Simulation summary

tetragonal Zr5SnSi2 in I4/mcm, No. 140 / PET-OMat-S (machine-learned potential) / formation energy per atom: -0.8 eV per atom
hexagonal BaBi in P-6m2, No. 187 / AK13 (remark: doubtful) / ε_∞ (isotropic average): 9.731 / directionally averaged long-wavelength refractive index: 3.119
MnRu3 in Pmmn, +2.4% biaxial strain in the (001) plane / TM / density of electronic states g(E) within roughly 0.2 eV on either side of the Fermi level: 0.971 states/eV per atom
triclinic Sc2HfZr2Co2 in P1, No. 1, under uniaxial strain of +1% in the [100] direction / r²SCAN / cell length a: 5.838 angstrom / lattice parameter b: 6.596 angstrom / lattice constant c: 7.887 angstrom / calculated density: 6.931 g/cm^3 / average nearest-neighbor distance ⟨d_NN⟩: 2.582 angstrom / shortest Zr nearest-neighbour distance: 2.519 angstrom
trigonal Ga8N4As3Sb in P3m1, No. 156 / r²SCAN / R(589 nm): 22.18 % / refractive index at 589 nm: 2.741 / k (589 nm): 0.307 / refractive index at 193 nm: 1.853 / k (193 nm): 2.542
FeCoNi2B4 in Pm, +1.5% uniaxial strain along [100] / MACE-MPA-0 (machine-learned potential) / mean atomic volume: 8 Å3/atom
monoclinic InAl3N4 in Pm, No. 6, +1% isotropic strain within the (001) plane / MACE-MPA-0+D3(BJ) (machine-learned potential) / E_strained − E_unstrained: 2.458 meV per atom / average in-plane stress (tensile positive): 3.360 GPa
MgY2Te4 in R-3m, on the lattice of MgBi2Te4 / r2SCAN+D3(BJ) / polycrystalline shear modulus in the Voigt-Reuss-Hill approximation: 17.74 GPa / modulus of elasticity (Hill average): 44.08 GPa / elastic stiffness constant C11: 69.07 GPa / elastic stiffness constant C12: 18.17 GPa / elastic stiffness constant C13: 12.49 GPa
rhombohedral MnFeCoNi in R3m, No. 160, +1.5% isotropic strain within the (0001) plane / r²SCAN / density of electronic states g(E) within roughly 0.2 eV on either side of the Fermi level: 0.807 states/eV per atom / mean Fermi speed: 2.913 10⁵ m/s / spin polarization near E_F: -53.71 % / largest local magnetic moment (spin contribution): 3.090 μB
FeCo2Pb in Fm-3m, on the lattice of FeCo2Ga / HSE06 / net magnetic moment μ: 1.5 μ_B/atom
orthorhombic Pb2ZrSnO6 in Pmm2, No. 25, biaxially strained by +2% in the (001) plane, cell otherwise fixed / HSE06 / calculated lowest direct bandgap: 3.869 eV / harmonic mean of the directional hole effective masses: 1.037 m0 / E_strained − E_unstrained: 12.12 meV per atom / average in-plane stress (tensile positive): 6.548 GPa
tetragonal RhCo3Ni2Pt6 in I4/mmm, No. 139 / MACE-MPA-0 (machine-learned potential) / lowest Γ-point phonon frequency excluding acoustic modes (imaginary reported as negative): 70.73 1/cm
SbAlAs2 in P3m1 / LDA (remark: without LO-TO splitting) / maximum zone-center phonon frequency (no LO-TO splitting): 384 1/cm
Ti6Cd2C in Fm-3m, on the lattice of Ti6Al2C / GGA-PBEsol / calculated band gap: 0.0 eV
trigonal GaAl3SbAs3 in P3m1, No. 156 / HSE06 / calculated lowest direct bandgap: 0.722 eV
tetragonal SrPd2CdAl in I-4m2, No. 119 / PET-OMat-S (machine-learned potential) / K_0: 67 GPa
trigonal CaBiPO6 in P312, No. 149 / revTPSS / harmonic mean of the directional hole effective masses: 4.098 m0
tetragonal Ag4Mg5Al in P4/mmm, No. 123 / r²SCAN / density of electronic states g(E) within roughly 0.2 eV on either side of the Fermi level: 0.280 states/eV per atom
trigonal ZrVS2Se2 in P-3m1, No. 164, -1% isotropic strain within the (0001) plane / rev-vdW-DF2 / strain perpendicular to the (0001) plane: 0.427 %
PuRh2Si2 in I4/mmm, +3% biaxial strain in the (100) plane / PBEsol+SOC (remark: not the ground state) / net magnetic moment μ: 1.0 μ_B/atom
hexagonal AlSe in P6_3mc, No. 186, in the GaSe lattice / RS-DDH / calculated lowest direct bandgap: 2.924 eV
orthorhombic Cr2Ru3Rh3Hg4 in Pmmm, No. 47 / GGA-PBEsol (remark: doubtful) / net magnetic moment μ: 0.2 μ_B/atom
NaSnCl3 in Cm / GW (G0W0 from r2SCAN) / calculated band gap: 5.0 eV
NbOBrI2 in C2/m, at 2 GPa / HSE06+D3 / calculated lowest direct bandgap: 1.529 eV